First-principles data

crystal & space group & system & functional & result \\
\hline
Ga2Cr3V3 & Pmm2 & under +3.38% shear between [001] and [010] & PBE & calculated band gap 0.00 eV \\
zinc-blende SiGe & F-43m & - & PW91 & formation energy 0.03 eV/atom \\
IrLaSi3 & I4mm & -3% biaxial strain in (001), no Poisson relaxation & optB88-vdW & density of states within about 0.2 eV of the Fermi level 0.302 states/eV per atom; energy relative to the unstrained cell 30.58 meV/atom; mean in-plane stress, positive in tension -9.354 GPa \\
Mn3RuS8 & R-3 & - & PET-OMat-S (machine-learned potential) & volume 14.0 Å³/atom \\